compound  symmetry  method  effective mass of electrons [mₑ]
Ca3Fe2Zr2SiO12  I4_1/acd, #142  r2SCAN+U  38.00
PrTbO2Br2  P4mm, #99  r2SCAN+rVV10  0.65
Rb2MnNp2S6  C2/m, #12  r2SCAN+rVV10  28.00
SrV10O15  Cmce  r2SCAN+U  11.00
BiNbO4  C2, #5  DFT-r2SCAN  1.40
MnMoO4  Cmcm, #63  r2SCAN+U  8.50
Na2Ti6O13  C2/m, #12  DFT-r2SCAN  9.30
Ca3Si3O8(OH)2  P-1, #2  DFT-r2SCAN  0.49
CoSi64  R-3m, #166  DFT-r2SCAN  0.53
SrPb3Br8  R-3m, #166  r2SCAN+rVV10  0.72
FrP2IO8  C2/m  DFT-r2SCAN  1.10
Mn(VO)2(PO4)2·4H2O  I4/m, #87  r2SCAN+U  28.00
Pb2CeF8  C2/m, #12  r2SCAN+rVV10  19.00
NH4PH2S2  Cmme, #67  r2SCAN+rVV10  0.52
Ba(VO)2(PO4)2  P21/c  r2SCAN+U  27.00
BaAgTeF  P4/nmm, #129  r2SCAN+rVV10  0.33
PbCl6F2  P-1, #2  r2SCAN+rVV10  2.00
Cu2CoO3  Pmmn, #59  r2SCAN+U  3.60
ZnCoCr4O8  F-43m, #216  r2SCAN+U  1.90
Ba2VOF6  Cc  r2SCAN+U  3.40
(NH4)2BeF4  Pnma, #62  r2SCAN+rVV10  0.57
Bi16O25  I-42m, #121  DFT-r2SCAN  9.00
ZrWMoO8  P3m1  r2SCAN+rVV10  1.00
NiGaAtO6  P-31c, #163  r2SCAN+U  0.35
Mn3Cr2Sn(PO4)6  P1, #1  r2SCAN+U  6.80
LiCr2TaO6  R3  r2SCAN+U  3.20
AgMgF6  P-1  DFT-r2SCAN  13.00
Sr2OSe  P4/nmm  r2SCAN+rVV10  0.44
KAcS2  R-3m, #166  r2SCAN+rVV10  0.60
NbBrCl3  C2/m, #12  r2SCAN+rVV10  2.70
K3Tl3ZrO8  R-3m  DFT-r2SCAN  0.36
RbLiGd2S4  Cmcm  DFT-r2SCAN  0.73